formula; space group; method; energy offset ΔE to the next same-spin valence band [eV]
ZnMnBr4; R-3m; r2SCAN+U+rVV10; 0.00
rhombohedral TlOsF6; R-3m, No. 166; DFT-r2SCAN; 0.00